First-principles data

## Ba₂CrWNi₂As₄ [C222, No. 21], 1/1 superlattice
PBEsol results
volume: 20.5 Å³ per atom